Q: What does DD-RSH-CAM give for a vanadium dopant on a Ga site in ordered Ga$_{0.75}$Al$_{0.25}$P (space group P$\bar{4}$3m) (ordered phase of the alloy) (remark: less sure for a partly filled d or f shell; this method missed its lab check)?
A: The charge-state transition level (0/-1) referenced to the VBM is 1.65 eV and the charge-state transition level (0/-1) under the CBM is 0.72 eV.

Q: What does DD-RSH-CAM give for the Rh$_{Ga}$ defect in ordered Ga$_{0.875}$Al$_{0.125}$As (space group F$\bar{4}$3m) (atomically ordered alloy, substitution at the 4a Wyckoff site, 4 neighbouring As atoms, average site–As distance 2.46 Å) (remark: spin-orbit coupling matters here, and is left out; less sure for a partly filled d or f shell; a charge may not be stable)?
A: The charge-state transition level (+2/+1) referenced to the VBM is 0.00 eV, the charge-state transition level (+2/+1) under the CBM is 1.71 eV, the charge-state transition level (+1/0) referenced to the VBM is 0.59 eV, the charge-state transition level (+1/0) under the CBM is 1.12 eV, the charge-state transition level (0/-1) referenced to the VBM is 0.82 eV and the charge-state transition level (0/-1) under the CBM is 0.89 eV.

Task: estimate the DD-r²SCAN result for Sn on La's site in hexagonal La2O3 (space group P-3m1) (net spin 0 μB at charge -1 and 1 μB at charge -2, in a metastable form at charge -1) (remark: one charge is never the lowest (negative U); the host itself traps this carrier about as well).
Answer: charge-state transition level (-1/-2) referenced to the VBM 5.47 eV and charge-state transition level (-1/-2) under the CBM 0.56 eV

Task: estimate the hybrid DFT (HSE06) result for interstitial C in monoclinic ZrO2 (space group P21/c) (net spin 0 μB at charge +4 and 1 μB at charge +3, in a metastable form at charge +4) (remark: one charge is never the lowest (negative U)).
Answer: charge-state transition level (+4/+3) referenced to the VBM 2.84 eV and charge-state transition level (+4/+3) under the CBM 2.45 eV